DFT results

[DD-RSH-CAM] dysprosium oxide (Dy2O3) in No. 206, F interstitial defect: shortest F–Dy bond length, q = +1 = 2.33 Å